DFT results

HSE06@PBE predicts that AlInO3 in R3c, No. 161 has a calculated electronic band gap of 4.32 eV.